DFT-r2SCAN run on Ga-Zn-O in the amorphous phase (Ga:Zn at. ratio 1:1), Ga atom (bonded to 4 O; 3.97 Å from the defect) at an O vacancy (charge 0; the missing O was bonded to 1 Ga and 2 Zn; nearest metals Ga at 1.4 Å, Zn at 1.5 Å, Zn at 1.8 Å, Ga at 3.3 Å and Ga at 3.4 Å) (remark: not checked against measurements; a learned potential made the glass; with the core hole its sign may differ) finished: initial-state Ga 1s binding-energy shift (relative to its element's mean in the defect-free film) = 0.02 eV, initial-state Ga 1s binding-energy shift (relative to the same atom without the defect) = -0.01 eV
DFT-r2SCAN run on Ga-Zn-O in the amorphous phase (Ga:Zn at. ratio 5:1), Ga atom (bonded to 4 O; 2.46 Å from the defect) at interstitial H (charge +1; as a hydroxyl; nearest metals Ga at 2.4 Å, Ga at 2.5 Å, Ga at 2.5 Å, Zn at 3.0 Å and Ga at 3.1 Å) (remark: not checked against measurements; a learned potential made the glass; without the cell's charged background, about 0.2 eV higher per unit of positive charge; with the core hole its sign may differ) finished: initial-state Ga 1s binding-energy shift (relative to its element's mean in the defect-free film) = 0.16 eV, initial-state Ga 1s binding-energy shift (relative to the same atom without the defect) = 0.53 eV
DFT-r2SCAN run on amorphous Ga-Zn oxide (Ga:Zn = 2:1), Ga atom (bonded to 4 O; 4.00 Å from the defect) at interstitial H (charge -1; as H on metal; nearest metals Zn at 1.6 Å, Ga at 1.9 Å, Ga at 2.9 Å, Ga at 2.9 Å and Ga at 3.0 Å) (remark: not checked against measurements; a learned potential made the glass; usually not the lowest form at this charge; without the cell's charged background, about 0.2 eV higher per unit of positive charge; with the core hole its sign may differ) finished: initial-state Ga 1s binding-energy shift (relative to its element's mean in the defect-free film) = -0.17 eV, initial-state Ga 1s binding-energy shift (relative to the same atom without the defect) = -0.51 eV
DFT-r2SCAN run on a-Ga2O3, Ga atom (bonded to 4 O; 3.96 Å from the defect) at an O vacancy (charge +2; the missing O was bonded to 3 Ga; nearest metals Ga at 1.7 Å, Ga at 2.1 Å, Ga at 2.8 Å, Ga at 3.1 Å and Ga at 3.6 Å) (remark: not checked against measurements; a learned potential made the glass; includes a lasting rearrangement of the glass; without the cell's charged background, about 0.2 eV higher per unit of positive charge; with the core hole its sign may differ) finished: initial-state Ga 1s binding-energy shift (relative to its element's mean in the defect-free film) = 0.14 eV, initial-state Ga 1s binding-energy shift (relative to the same atom without the defect) = 0.50 eV
DFT-r2SCAN run on amorphous In-Ga oxide (In:Ga = 1:5), Ga atom (bonded to 4 O; 3.68 Å from the defect) at an O vacancy (charge +2; the missing O was bonded to 1 In and 2 Ga; nearest metals Ga at 2.4 Å, Ga at 2.6 Å, In at 2.6 Å, In at 3.0 Å and Ga at 3.1 Å) (remark: not checked against measurements; a learned potential made the glass; includes a lasting rearrangement of the glass; without the cell's charged background, about 0.2 eV higher per unit of positive charge; with the core hole its sign may differ) finished: initial-state Ga 1s binding-energy shift (relative to its element's mean in the defect-free film) = -0.03 eV, initial-state Ga 1s binding-energy shift (relative to the same atom without the defect) = -0.24 eV
DFT-r2SCAN run on melt-quenched amorphous InGaZnO4 (quench rate 270 K/ps), Ga atom (bonded to 4 O; 3.55 Å from the defect) at an O vacancy with one H 2.1 Å away (charge -1; as H on metal; the missing O was bonded to 1 Ga and 3 Zn; the metals nearest to the vacant site are Ga at 1.7 Å, Zn at 1.8 Å, Zn at 2.0 Å, Zn at 2.6 Å and Zn at 2.7 Å) (remark: not checked against measurements; a learned potential made the glass; it may ionize in a larger cell; metals trap two of the electrons, and in HSE06 such forms are almost never as stable as charge +1; includes a lasting rearrangement of the glass; without the cell's charged background, about 0.2 eV higher per unit of positive charge; with the core hole its sign may differ) finished: initial-state Ga 1s binding-energy shift (relative to its element's mean in the defect-free film) = -0.06 eV, initial-state Ga 1s binding-energy shift (relative to the same atom without the defect) = -0.04 eV
DFT-r2SCAN run on amorphous In-Ga oxide (In:Ga = 1:2), Ga atom (bonded to 4 O; 3.84 Å from the defect) at an O vacancy holding one H (charge +1; as H on metal; the missing O was bonded to 3 Ga; nearest metals Ga at 1.6 Å, Ga at 2.8 Å, Ga at 2.9 Å, In at 3.1 Å and Ga at 3.5 Å) (remark: not checked against measurements; a learned potential made the glass; without the cell's charged background, about 0.2 eV higher per unit of positive charge; with the core hole its sign may differ) finished: initial-state Ga 1s binding-energy shift (relative to its element's mean in the defect-free film) = -0.27 eV, initial-state Ga 1s binding-energy shift (relative to the same atom without the defect) = -0.09 eV
DFT-r2SCAN run on In-Ga-Zn oxide (amorphous, 1:2:1 metal atomic ratio), Ga atom (bonded to 4 O; 2.46 Å from the defect) at interstitial H (charge +1; as a hydroxyl; nearest metals Ga at 2.5 Å, In at 2.7 Å, In at 3.0 Å, Zn at 3.0 Å and Ga at 3.1 Å) (remark: not checked against measurements; a learned potential made the glass; without the cell's charged background, about 0.2 eV higher per unit of positive charge; with the core hole its sign may differ) finished: initial-state Ga 1s binding-energy shift (relative to its element's mean in the defect-free film) = 0.25 eV, initial-state Ga 1s binding-energy shift (relative to the same atom without the defect) = 0.51 eV